| formula | space group | system | theory | remark | result |
|---|---|---|---|---|---|
| Y6WO12 | R-3 | - | r²SCAN+D3(BJ) | - | static dielectric constant 21 |
| Rb2PdF2I2 | Pmm2 | - | PBEsol | doubtful | mean electronic relative permittivity 3.567; long-wavelength refractive index (mean over directions) 1.889 |
| CdYSn2 | P4/mmm | - | PBEsol | - | density of states within about 0.2 eV of the Fermi level 0.425 states/eV per atom; mean Fermi velocity 7.348 10⁵ m/s; shear modulus (Hill average) 25.22 GPa; Young's modulus (Hill average) 67.19 GPa; elastic constant C11 88.92 GPa; elastic constant C12 61.21 GPa |
| TiRh3 | Pm-3m | +3% strain along [001], no Poisson relaxation | PBEsol | - | density of states within about 0.2 eV of the Fermi level 0.963 states/eV per atom; mean Fermi velocity 3.931 10⁵ m/s; energy relative to the unstrained cell 14.26 meV/atom; uniaxial stress, positive in tension 10.67 GPa |
| Rb3Tl2InO6 | C2/m | - | PBEsol | doubtful | hole mass (harmonic mean over directions) 1.570 m_e |
| ordered Mg0.4Zn0.6O | I-4m2 | (001) biaxial strain, ε = -2% | PBEsol | without LO-TO splitting | highest zone-center phonon 632 cm-1 |
| Ba2Zn4Al2SiGe | Amm2 | -1.5% uniaxial strain along [001] | HSE06 | - | calculated band gap 0.0 eV |
| Ba3In2Zn | P4/mmm | - | r²SCAN+D4 | - | formation energy -0.4 eV/atom |
| Ru2CuAl | P4/mmm | - | HSE06 | doubtful | mean Fermi velocity 5.140 10⁵ m/s |
| Sc2InAl3N6 | P-3m1 | (0001) biaxial strain, ε = +1.6% | r2SCAN | - | calculated smallest direct gap 2.530 eV |
| YHCl2 | P63/mmc | - | rVV10 | - | electron effective mass 0.79 m_e |
| Cu2PtNi | Pmmm | - | r2SCAN | without LO-TO splitting | highest zone-center phonon 254 cm-1 |
| MnZnS2 | P-4m2 | - | LDA+U | - | electron effective mass 0.23 m_e |
| CuAg2O | C2/m | - | PBEsol | - | density of states within about 0.4 eV of the Fermi level 0.302 states/eV per atom; shear modulus (Hill average) 34.14 GPa; Young's modulus (Hill average) 94.02 GPa; highest zone-centre vibration of the computed cell 425.8 cm⁻¹; energy of mixing from Ag3O and Cu3O in the P-31m structure 8.124 meV/atom; Poisson's ratio (Hill average) 0.377 |
| InSn | Pm-3m | - | rVV10 | - | density of states within about 0.2 eV of the Fermi level 0.541 states/eV per atom; mean Fermi velocity 12.64 10⁵ m/s |
| FeCo2Pt6Ni3 | C2/m | - | PBEsol | - | formation energy -0.1 eV/atom |
| W3Al | Pm-3n | - | PBEsol | - | Poisson's ratio (Hill average) 0.264; longitudinal speed of sound in a polycrystal 5.470 km/s; transverse speed of sound in a polycrystal 3.098 km/s; elastic Debye temperature 413.8 K |
| Pb3CdTe4 | Pmmm | - | SevenNet-l3i5 (machine-learned potential) | - | bulk modulus 40 GPa |
| CaPb2WO6 | C2/m | - | LDA | doubtful: it includes the strain energy of another functional's geometry | formation energy -2.3 eV/atom |
| BaRh2GaAs | I4mm | (100) biaxial strain, ε = -0.5% | PBEsol | - | volume 20 Å³/atom |
| La2YMg | Pmmm | - | r²SCAN+SOC | - | formation energy 0.0 eV/atom |
| CuBiSe2 | R3m | - | PET-OMat-S (machine-learned potential) | without LO-TO splitting | highest zone-center phonon 204 cm-1 |
| Rb2NaCe3S6 | C2/m | - | HSE03 | - | magnetic moment 0.2 μB/atom |
| Au3Ag2 | C2/m | - | PBEsol | - | lowest optical phonon at the zone centre (negative if imaginary) 64.96 cm⁻¹ |
| V4SiC2P | P-6m2 | - | PBEsol+DMFT | - | largest lasting moment of a d shell in the paramagnet 0.141 μB; largest instantaneous moment of a d shell 1.769 μB; mass enhancement of the quasiparticles 1.176 |
| CaZn2P2 | P-3m1 | ε_[11-20] = +4.5%, uniaxial | PBEsol | - | energy relative to the unstrained cell 15.32 meV/atom; uniaxial stress, positive in tension 5.726 GPa |
| Nb5Fe | P4/mmm | (001) biaxial strain, ε = +0.8% | r²SCAN+rVV10 | - | volume 17 Å³/atom |
| In4PBiSb2 | R3m | - | PBEsol | - | volume 33 Å³/atom |
| HfSSe | P3m1 | (0001) biaxial strain, ε = -1% | r²SCAN+D3(BJ) | - | calculated band gap 0.5 eV |
| MgScTi | P4/nmm | on the lattice of MgScZr | r²SCAN+rVV10 | - | density of states within about 0.2 eV of the Fermi level 1.343 states/eV per atom |
| Sr2Cr3As2O2 | I-4m2 | (001)-plane biaxial strain: -3%, cell clamped out of plane | r2SCAN | - | lowest optical phonon at the zone centre (negative if imaginary) 46.24 cm⁻¹ |
| InAl2NAs2 | P3m1 | - | PBEsol | - | elastic constant C44 31.61 GPa; Poisson's ratio (Hill average) 0.304; Vickers hardness (empirical estimate) 5.629 GPa; longitudinal speed of sound in a polycrystal 5.370 km/s; transverse speed of sound in a polycrystal 2.850 km/s; elastic Debye temperature 349.0 K |